Simulation summary

HSE06 hybrid DFT gives In2Zn3O6 (P1, No. 1) a computed smallest valence-to-conduction band separation at the same k-point of 2.43 eV. As measured, In2Zn3O6 (lamellar, wurtzite-type ZnO slabs interspersed with InO3 lamella, R-3m) has a band gap of 2.6 eV.

the study of adsorption in HSE06+D4 (starting from r2SCAN's structures) predicts that a (1 0 0) slab of Nb3HfC4 (Pm-3m, No. 221) (remark: on one of two sides that nearly tie) has a ΔE_H* (HSE06+D4) of 0.04 eV.

r2SCAN meta-GGA predicts that Al2NiSr (Cmcm, No. 63) has a density of 3.99 g/cc, a formation energy ΔEcp relative to the most competing phases of 22 meV atom⁻¹, a cohesive energy of 3.85 eV/atom and a Fermi-level density of states of 0.49 per eV per atom.

r2SCAN meta-GGA predicts that NbCrSr2O6 (Fm-3m, No. 225) has a net magnetization of 0.00 Bohr magnetons per atom.

r2SCANh predicts that AgAuTeS3 (P21/m) has a net magnetization of 0.00 Bohr magnetons per atom.

r2SCAN meta-GGA gives CaFe2O4-type Dy2BaO4 a bulk modulus K of 127 GPa.

DFT-LDA predicts that the (111) surface of diamond-cubic Ge (Fd-3m) has a γ_surf of 1.34 J/m². Measurements on the (111) surface of Ge (Fd-3m) find a surface energy of 1.06 J/m² ((111) face, specific surface energy of cleavage plane, near liquid nitrogen temperature).

DD-RSH-CAM with spin-orbit coupling gives Cd3MgS4 (Pmn21, No. 31) a computed band gap of 3.42 eV.

r2SCAN meta-GGA gives interstitial phosphorus in AlGd3O6 (Cmc21, No. 36) a binding energy of a single interstitial P atom of -4.92 eV, an effective volume of one added phosphorus atom of 21.4 Å^3 and a P-induced change in net cell magnetic moment (one atom added) of -1 Bohr magnetons.

DFT (PBEsol) gives a (01-12) slab of PtB (R-3m, No. 166) a WF of 5.33 eV.

r2SCAN meta-GGA gives ZnMgSeS (P3m1, No. 156) a formation energy of -1.24 eV/atom.

r2SCAN meta-GGA predicts that ScSi2 (Cmcm) has a shear modulus of 74 GPa and a Young's modulus of elasticity of 176 GPa.